Simulation summary

| Compound | Symmetry | Case | Functional | Migration barrier for Li by vacancies in all three directions, by HSE06 [eV] |
|---|---|---|---|---|
| wurtzite LiF | - | ion: Li, by: vacancy, directions: 3 | a search for hops corrected in HSE06 (with a learned potential, which alone relaxed some or all structures) | 0.47 |
| Li3GaN2 | Ia-3, no. 206 | ion: Li, by: vacancy, directions: 3 | a search for hops corrected in HSE06 (with a learned potential, which alone relaxed some or all structures) | 0.17 |
| Li20Al4H7F25 | Cm, no. 8 | - | a search for hops corrected in HSE06 (with a learned potential, which alone relaxed some or all structures) | 1.03 |